Computed values

Ba3Ca3Mg2 [C2/m]
functional: BEEF-vdW
density of states within about 0.4 eV of the Fermi level: 1.254 states/eV per atom